Compound	Case	Theory	Remark	Result
isolated Pd atom on suspended defect-free single-layer 2H-WSe$_2$, strained 4% biaxially in tension	TS for passing through the sheet	r2SCAN+rVV10	-	vertical distance from the sheet midplane 0.79 Å; net Bader charge of Pd -0.17 e; m$_{Hirshfeld}$(Pd) 0.02 μ_B; M$_{tot}$ 0 μ_B; d$_{min}$(Pd–Se) 2.40 Å; d$_{min}$(Pd–W) 2.52 Å
lone rhodium atom on a free-standing one-layer 1H-WS$_2$ membrane with a small pore of two neighbouring missing S columns	TS for passing through the sheet	r2SCAN+rVV10	-	vertical distance from the sheet midplane 0.22 Å; net Bader charge of Rh -0.68 e; m$_{Hirshfeld}$(Rh) 0.08 μ_B; M$_{tot}$ 1 μ_B; d$_{min}$(Rh–W) 2.30 Å; sheet distortion energy (E$_{dist}$) 3.63 eV
single Mn atom on freestanding pristine monolayer 1H-MoTe$_2$	where the atom settles on the sheet	r2SCAN+rVV10	this method missed its lab check	vertical distance from the sheet midplane 3.59 Å
single He atom on free-standing nanoporous graphene (one hexagon of six C atoms removed, 6 pore-edge atoms substituted by O)	physisorbed	r2SCAN+rVV10	-	distance d from the membrane midplane 1.75 Å; lateral dist. to defect center 0.04 Å; net Bader charge of helium 0.00 e; shortest distance between the guest He and the O atoms of the sheet 3.28 Å; maximal single-atom displacement in the host sheet 0.00 Å; net spin magnetisation 0.00 μ_B
single Nb atom on freestanding 1H-WS$_2$ monolayer with an S divacancy formed by removing the top and bottom S atoms of one column	where the atom settles on the sheet	r2SCAN+rVV10	this method missed its lab check	vertical distance from the sheet midplane 1.98 Å
one Mn atom on free-standing graphene with a 21.8° tilt boundary of pentagons and heptagons	where it lands	r2SCAN+rVV10	this method missed its lab check	vertical distance from the sheet midplane 2.12 Å
one Cr atom adsorbed on free-standing monolayer h-BN with a six-atom (one-ring) hole whose 6 rim atoms are each capped by one H	TS for passing through the sheet	r2SCAN+rVV10	-	vertical distance from the sheet midplane 0.39 Å; net Bader charge of Cr 0.63 e; m$_{Hirshfeld}$(Cr) 4.72 μ_B; M$_{tot}$ 6 μ_B; d$_{min}$(Cr–H) 1.81 Å; d$_{min}$(Cr–N) 2.30 Å
one sodium atom on free-standing monolayer 1H-MoSe$_2$ with one molybdenum vacancy	TS for passing through the sheet	r2SCAN+rVV10	-	vertical distance from the sheet midplane 1.87 Å; net Bader charge of Na 0.82 e; m$_{Hirshfeld}$(Na) 0.00 μ_B; M$_{tot}$ 1 μ_B; d$_{min}$(Na–Se) 2.51 Å; sheet distortion energy (E$_{dist}$) 1.38 eV
single Y adatom on free-standing graphene with a divacancy whose reconstruction gives three five-membered and three seven-membered rings	TS for passing through the sheet	r2SCAN+rVV10	an electronic state is unsure	vertical distance from the sheet midplane 0.08 Å; net Bader charge of Y 1.90 e; d$_{min}$(Y–C) 2.10 Å; sheet distortion energy (E$_{dist}$) 10.48 eV
one K atom on free-standing pristine monolayer 1T-SnS2	at the transition state for passing through	r2SCAN+rVV10	-	vertical distance from the sheet midplane 0.11 Å; net Bader charge of K 0.77 e; d$_{min}$(K–S) 2.91 Å; d$_{min}$(K–Sn) 3.15 Å; sheet distortion energy (E$_{dist}$) 4.56 eV
one Au atom on free-standing 1H-MoS$_2$ single layer with one column of S (upper and lower) substituted by O	TS for passing through the sheet	r2SCAN+rVV10	-	vertical distance from the sheet midplane 0.00 Å; net Bader charge of Au -0.18 e; m$_{Hirshfeld}$(Au) 0.07 μ_B; M$_{tot}$ 1 μ_B; d$_{min}$(Au–S) 2.35 Å; d$_{min}$(Au–Mo) 2.43 Å
single Pd atom on freestanding pristine monolayer 1H-TaS$_2$	where the atom settles on the sheet	rev-vdW-DF2	the same calculation in r2SCAN+rVV10 missed its lab check	vertical distance from the sheet midplane 2.82 Å
lone indium atom on a free-standing one-layer 1H-MoSe$_2$ membrane with a small pore of two neighbouring missing Se columns	TS for passing through the sheet	r2SCAN+rVV10	-	vertical distance from the sheet midplane 0.00 Å; net Bader charge of In 0.49 e; m$_{Hirshfeld}$(In) 0.06 μ_B; M$_{tot}$ 1 μ_B; d$_{min}$(In–Mo) 2.50 Å; sheet distortion energy (E$_{dist}$) 1.03 eV
one Pt atom on free-standing monolayer 1H-MoS2 with O in place of both S atoms of one column	at the transition state for passing through	r2SCAN+rVV10	-	vertical distance from the sheet midplane 0.13 Å; net Bader charge of Pt -0.10 e; m$_{Hirshfeld}$(Pt) 0.10 μ_B; M$_{tot}$ 0 μ_B; d$_{min}$(Pt–S) 2.25 Å; d$_{min}$(Pt–Mo) 2.42 Å
lone tantalum atom on a free-standing one-layer 1H-MoS$_2$ membrane with a small pore of two neighbouring missing S columns	TS for passing through the sheet	r2SCAN+rVV10	-	vertical distance from the sheet midplane 1.02 Å; net Bader charge of Ta 1.24 e; m$_{Hirshfeld}$(Ta) 0.04 μ_B; M$_{tot}$ 1 μ_B; d$_{min}$(Ta–S) 2.46 Å; d$_{min}$(Ta–Mo) 2.47 Å
one Ti atom on free-standing pristine monolayer 1H-WS2	where it lands	r2SCAN+rVV10	this method missed its lab check	vertical distance from the sheet midplane 3.03 Å